Simulation summary

Crystal	Space group	Case	Method	Remark	Result
(001)-oriented Ge2 Si4 Ta3 surface	C222, orthorhombic	20.0 Å thick	PET-OMat-S (machine-learned potential)	-	surface energy per unit area 2.07 J/m^2
Ga3 O6 Sc1	R3, rhombohedral	point defect $\mathrm{Sc_{Ga}}^{0}$ (site 3 of 3), 40 atoms per supercell, pure elements as reference	DFT (LDA)	doubtful: it includes the strain energy of another functional's geometry	formation enthalpy -4.39 eV
Hf1 Mo1 N2	P-6m2, hexagonal	-	PET-OMat-S (machine-learned potential)	-	enthalpy of formation -0.96 eV per atom
trigonal Se	P3$_{2}$21, trigonal	point defect $\mathrm{Cu_{i}}^{0}$, 27 atoms per supercell, pure elements as reference	PBE+D4	doubtful: it includes the strain energy of another functional's geometry	formation enthalpy 1.32 eV
(100)-oriented Hf1 N1 Nb1 O3 surface	P2$_{1}$, monoclinic	5.0 Å thick	DFT-PBEsol	-	surface energy per unit area 1.24 J/m^2
Li2 N2 Sn1	P-3m1, trigonal	-	DFT-PBEsol	-	V/N 10.0 Å³ per atom
TaNbN2	Imm2	neutral N vacancy, 32-atom cell, from the pure elements	DFT-r2SCAN	doubtful: it includes the strain energy of another functional's geometry	formation enthalpy 5.00 eV
(11-20)-oriented As1 In5 P4 surface	R3m, rhombohedral	8.5 Å thick	DFT-PBEsol	-	ionization energy 5.18 eV
Ti2SiGe	C2/m	(100) surface, 4.3 Å film	DFT-PBE	-	near-Fermi-level density of states (DOS, window half-width ≈ 0.2 eV) 0.534 states/eV per atom
(001)-oriented Nb surface	-	4.9 Å thick	WC	-	near-Fermi-level density of states (DOS, window half-width ≈ 0.2 eV) 0.925 states/eV per atom
(111)-oriented C surface	Fd-3m, cubic	hydrogen-terminated film, 14.4 Å thick	DFT-PBEsol	-	z$_{max}$ − z$_{min}$ of the non-H nuclei in the slab 12.79 Å; d$_{min}$ (non-H atoms only) 1.531 Å
AlBN2	P3m1	under -1% of biaxial strain in the (0001) plane	DFT-PBE	-	calculated maximum bandgap in the neighbourhood of the Fermi energy 4.006 eV; calculated occupied-unoccupied gap 4.006 eV